First-principles data

1. PtAgCuAl [Pmmm]: LAK (remark: doubtful: it includes the strain energy of another functional's geometry) formation energy -0.30 eV/atom
2. Hf$_{3}$ZrSe$_{7}$Te [P3m1]: TM computed band gap 0.00 eV